r2SCAN+rVV10 predicts that cubic SrZrO3(110) with a CuAl(001) overlayer (remark: this method failed a lab check: work of separation) has a work of interfacial separation of 1.46 J/m2.

r2SCAN+rVV10 predicts that CoPt(001) with a ZrN(100) overlayer has a work of interfacial separation of 2.95 J/m2, a minimum interfacial distance of 2.38 Å and a contact potential of -3.00 eV.

r2SCAN+rVV10 gives AlSb(110) with a TiTc(110) overlayer (remark: this method failed a lab check: work of separation) a work of interfacial separation of 2.66 J/m2.

r2SCAN+rVV10 gives TiAlN2(110) [rock salt (100)] with a Na(100) overlayer, fit 4 a work of interfacial separation of 0.395 J/m2, a minimum interfacial distance of 2.53 Å and a contact potential of 0.177 eV.

r2SCAN+rVV10 gives V(110) on HfO2(101) (tetragonal zirconia structure) (remark: this method failed a lab check: a work of adhesion's change between two substrates) a work of separation (WoS) of 2.55 J/m2, a Wad (capped at 2γ_metal) of 2.55 J/m2 and a Young's contact angle of 97.3 deg.

r2SCAN+rVV10 predicts that AgLaOS(102) with a cubic CdS(110) overlayer has a work of interfacial separation of 0.805 J/m2, a minimum interfacial distance of 2.25 Å and an interfacial dipole energy of 0.971 eV.

r2SCAN+rVV10 predicts that Rb2PtC2(10-10) with a rhombohedral Ga2O3(01-12) overlayer has a work of interfacial separation of 0.370 J/m2, a minimum interfacial distance of 2.86 Å and an interfacial dipole energy of 1.48 eV.

r2SCAN+rVV10 gives bcc W(100) with a Nb2C(100) overlayer a work of interfacial separation of 5.85 J/m2, a minimum interfacial distance of 2.26 Å and a contact potential of -0.914 eV.

r2SCAN+rVV10 predicts that the interface between Au(001) and PbF2(111) (remark: this method failed a lab check: a work of adhesion's change between two substrates) has a work of separation (WoS) of 0.600 J/m2, a Wad (capped at 2γ_metal) of 0.595 J/m2 and a Young's contact angle of 125 deg.

r2SCAN+rVV10 gives Ge3N4(10-10) with a SrTa4O11(10-12) overlayer a work of interfacial separation of 2.11 J/m2, a minimum interfacial distance of 1.71 Å and an interfacial dipole energy of -0.107 eV.

r2SCAN+rVV10 predicts that Ge2Sb2Te5(0001) with a PtSi(101) overlayer (remark: this method failed a lab check: work of separation) has a work of interfacial separation of 0.832 J/m2.

r2SCAN+rVV10 predicts that the interface between Ta(110) and AlF3(01−12) (remark: this method failed a lab check: a work of adhesion's change between two substrates) has a work of separation (WoS) of 1.00 J/m2, a Wad (capped at 2γ_metal) of 1.00 J/m2 and a Young's contact angle of 130 deg.

r2SCAN+rVV10 predicts that F-43m CuCl(110) on P42/mnm MgF2(110) has a work of interfacial separation of 0.230 J/m2, a minimum interfacial distance of 2.18 Å and an interfacial dipole energy of -0.0702 eV.

r2SCAN+rVV10 predicts that K2S3(010) with a Li3N(10-10) overlayer has a work of interfacial separation of 0.547 J/m2, a minimum interfacial distance of 2.46 Å and an interfacial dipole energy of 1.03 eV.

r2SCAN+rVV10 gives ZnO(10-10) with a VNi3(101) overlayer (remark: this method failed a lab check: work of separation) a work of interfacial separation of 3.03 J/m2.

r2SCAN+rVV10 predicts that Fd-3m La2Zr2O7(110) on F-43m DyNiSb(110) has a work of interfacial separation of 0.950 J/m2, a minimum interfacial distance of 2.00 Å and an interfacial dipole energy of -1.08 eV.